DFT results

A Te dopant on an As site in B<sub>6</sub>As (boron subarsenide) in R-3m, no. 166 (1 out of 4) was studied in r²SCAN (remark: doubtful), where its M<sub>tot</sub> per cell equals 0.344 μ_B and its largest atomic spin magnetic moment equals 0.081 μ_B.
Within GGA-PBEsol, a neutral As interstitial in ordered Ga<sub>0.5</sub>Al<sub>0.5</sub>P<sub>0.5</sub>As<sub>0.5</sub> in Pmm2, no. 25 (periodic cell with 32 atoms) is found to have a M<sub>tot</sub> per cell of 0.926 μ_B and a largest atomic spin magnetic moment of 0.135 μ_B.
A Sb dopant on a Te site (next to 1 Al and 3 Cr) in CuCr<sub>4</sub>AlTe<sub>8</sub> in I-4m2, no. 119 (1 out of 16) was studied in AM05+U (remark: doubtful: the moment doesn't fit the electron count, so bands are partly filled on this k-mesh), where its M<sub>tot</sub> per cell equals 23.72 μ_B and its largest atomic spin magnetic moment equals 3.381 μ_B.
A Bi dopant on a Sn site in cubic strontium stannate (1 out of 8) was studied in mBJ, where its M<sub>tot</sub> per cell equals 0.926 μ_B and its largest atomic spin magnetic moment equals 0.210 μ_B.
Within revPBE, a neutral Be-site vacancy in BeMg<sub>2</sub>S<sub>2</sub>Se in P3m1, no. 156 (periodic cell with 24 atoms) is found to have a M<sub>tot</sub> per cell of 1.965 μ_B and a largest atomic spin magnetic moment of 0.317 μ_B.
A Pb dopant on an Al site in GaAlO<sub>3</sub> in P-1, no. 2 (1 out of 6) was studied in r²SCAN, where its M<sub>tot</sub> per cell equals 0.987 μ_B and its largest atomic spin magnetic moment equals 0.245 μ_B.
A Sr dopant on a K site (site 3 of 3) in ordered KCl<sub>0.6</sub>Br<sub>0.4</sub> in R-3m, no. 166 (20% Sr substitution) was studied in revTPSS (remark: doubtful), where its M<sub>tot</sub> per cell equals 0.111 μ_B and its largest atomic spin magnetic moment equals 0.017 μ_B.
Within revPBE, a neutral Ge-site vacancy in ordered Ge<sub>0.5</sub>Si<sub>0.5</sub>O<sub>2</sub> in Cmmm, no. 65 (periodic cell with 24 atoms) (remark: doubtful: the moment doesn't fit the electron count, so bands are partly filled on this k-mesh) is found to have a M<sub>tot</sub> per cell of 3.654 μ_B and a largest atomic spin magnetic moment of 0.628 μ_B.
Within DFT-LDA, a Bi dopant on a Ge site (site 2 of 2) in GeSi<sub>2</sub>N<sub>4</sub> in Pm, no. 6 (12.5% Bi substitution) is found to have a M<sub>tot</sub> per cell of 1 μ_B and a largest atomic spin magnetic moment of 0.170 μ_B.
Within GGA-PBE, a neutral Ga-site vacancy in α-gallium fluoride (periodic cell with 32 atoms) (remark: doubtful) is found to have a M<sub>tot</sub> per cell of 3 μ_B.
Within GGA-PBE, a Nb dopant on a Mo site in a sheet of MoSe<sub>2</sub> (molybdenum diselenide) (14.3% Nb substitution) (remark: doubtful: the moment doesn't fit the electron count, so bands are partly filled on this k-mesh) is found to have a M<sub>tot</sub> per cell of 0.548 μ_B and a largest atomic spin magnetic moment of 0.086 μ_B.
A Ta dopant on a W site in ordered W<sub>0.5</sub>Mo<sub>0.5</sub>Se<sub>1.5</sub>Te<sub>0.5</sub> in P3m1, no. 156 (1 out of 4) was studied in PBE0 (remark: doubtful), where its M<sub>tot</sub> per cell equals 0.500 μ_B and its largest atomic spin magnetic moment equals 0.094 μ_B.
A neutral Al-site vacancy (4-fold site) in LuAlO<sub>3</sub> (LuAP) in Cm, no. 8 (periodic cell with 30 atoms) was studied in GGA-PBE (remark: doubtful), where its M<sub>tot</sub> per cell equals 1.969 μ_B and its largest atomic spin magnetic moment equals 0.448 μ_B.
Substitutional Ru in Co (cobalt) in Fm-3m, no. 225 (1 out of 27) was studied in GGA-PBEsol (remark: doubtful), where its M<sub>tot</sub> per cell equals 41.72 μ_B.
Within GGA-PBE, a Pb dopant on a Sc site in Sc<sub>2</sub>O<sub>3</sub> (scandium oxide) in R-3c, no. 167 (25% Pb substitution) is found to have a M<sub>tot</sub> per cell of 0.968 μ_B and a largest atomic spin magnetic moment of 0.169 μ_B.
A Zr dopant on an Y site in elpasolite cesium sodium yttrium fluoride in Fm-3m, no. 225 (1 out of 4) was studied in GGA-PBE, where its M<sub>tot</sub> per cell equals 1 μ_B and its largest atomic spin magnetic moment equals 0.792 μ_B.